Calculated properties

r2SCAN+U run on Ni2HfO5 (R32, #155) finished: heat of formation = -1.64 eV/atom
HSE06 run on Ni5ZrO4(BO3)2 (Pmc21) finished: calculated minimum direct energy gap = 3.11 eV, volumetric mass density = 5.28 g cm⁻³, decomposition energy ΔEd (compound minus competing phases) = 48 meV atom⁻¹
r2SCAN+U run on CoWO4(CO2) (Pc, #7) finished: atomic volume = 12.2 A^3/atom
r2SCAN+rVV10 run on chalcopyrite AgInS2 finished: bulk modulus B = 62 GPa; vs experiment: bulk modulus = 54.1 GPa (chalcopyrite)
r2SCAN+U run on Ba2Ti3V2O9 (Amm2) finished: heat of formation = -2.94 eV/atom
r2SCAN run on BaBiCuF7 (P-1) finished: atomic volume = 14.3 A^3/atom
r2SCAN+rVV10 run on SrAuSb (P6_3/mmc, #194) finished: magnetic moment per atom = 0.00 μB/atom
r2SCAN+U run on MnFe6In3GaTiO18 (Pnn2, #34) finished: magnetic moment per atom = 0.17 μB/atom
r2SCAN run on Y2Fe2Pd (I4/mmm) finished: calculated E_gap = 0.00 eV
r2SCAN+rVV10 run on SiO2 (C2), (20-1) surface finished: ionisation energy = 8.62 eV; vs experiment: SiO2 (amorphous): ionisation energy = 9.4 eV
r2SCAN+rVV10 run on NbTeF2 (C2/m) finished: volumetric mass density = 5.82 g cm⁻³, decomposition energy ΔEd (compound minus competing phases) = 51 meV atom⁻¹, cohesive energy per atom = 4.96 eV/atom
r2SCAN+rVV10 run on Co2IrO6 (P-31m) finished: atomic volume = 10.2 A^3/atom
PBE0 run on LiBO2 (Pna21) finished: magnetic moment per atom = 0.00 μB/atom
r2SCAN run on TaRh6Sb (P4/mmm) finished: volumetric mass density = 12.92 g cm⁻³, decomposition energy ΔEd (compound minus competing phases) = 6 meV atom⁻¹, cohesive energy per atom = 5.85 eV/atom, N(EF) = 0.60 per eV per atom
r2SCAN run on MoMn4C2 (C2/c, #15), (100) face finished: specific surface energy = 2.44 J/m²
r2SCAN+rVV10 run on Sr2Mg3HgBi4 (C2/m, #12) finished: volumetric mass density = 6.72 g cm⁻³, decomposition energy ΔEd (compound minus competing phases) = 32 meV atom⁻¹, cohesive energy per atom = 2.67 eV/atom
r2SCAN+U run on FeAl2VO6 (R3, #146) finished: volumetric mass density = 4.56 g cm⁻³
r2SCAN+DMFT at 600 K, paramagnetic run on Al2VSe4 (P-3m1), double counting: following, bands: r2scan, kelvin: 600 finished: calculated energy gap of the paramagnetic state from dynamical mean-field theory = 2.0 eV, largest long-lived local moment along one axis in paramagnetic DMFT = 2.97 μB, largest equal-time local moment ⟨m_z²⟩^(1/2) from dynamical mean-field theory (DMFT) = 3.09 μB
r2SCAN run on Ag2TaSbO6 (Imm2), (103) surface (remark: may be polar) finished: specific surface energy = 1.04 J/m²
r2SCAN run on ZrNb2N2 (P6_3/mmc, #194), (20-21) face finished: specific surface energy = 2.29 J/m²
r2SCAN+rVV10 run on KHgSn (C2/m, #12) finished: heat of formation = -0.27 eV/atom
r2SCAN+DMFT at 600 K with a fixed double counting run on LaCo6Si6 (C2/m, #12), double counting: fixed, bands: r2scan, kelvin: 600 finished: magnetic-ion character at the poorer band edge in DMFT, set to 0 if gapless or if a wide band determines the gap = 0.00 %
r2SCAN+rVV10 run on YAu3S3 (P2/c, #13) finished: calculated minimum direct energy gap = 1.61 eV
r2SCAN run on AuInGa2O6 (P2/m, #10) finished: magnetic moment per atom = 0.00 μB/atom
r2SCAN+U run on ZnSc2CrO6 (P-1, #2) (remark: the magnetic order is undecided) finished: largest site-resolved magnetic moment = 1.51 μB, saturation magnetization = 0.20 T
r2SCAN run on Nb3VBe4B4 (P-6m2, #187) finished: atomic volume = 9.7 A^3/atom
r2SCAN+U run on MnScTiO5 (P-1, #2) finished: magnetic moment per atom = 0.00 μB/atom
r2SCAN run on Ca3Zn2S5 (Pnma, #62) finished: volumetric mass density = 3.12 g cm⁻³, decomposition energy ΔEd (compound minus competing phases) = 76 meV atom⁻¹, cohesive energy per atom = 4.18 eV/atom
r2SCAN run on MgGa2TiO6 (Pna21) finished: magnetic moment per atom = 0.00 μB/atom
r2SCAN+rVV10 run on Mn3As (Cmcm) finished: atomic volume = 14.5 A^3/atom
r2SCAN+rVV10 run on MgMnFeS3 (Cc, #9) finished: atomic volume = 20.9 A^3/atom
r2SCAN run on SrZn2MoN4 (P2_12_12_1, #19) finished: heat of formation = -0.49 eV/atom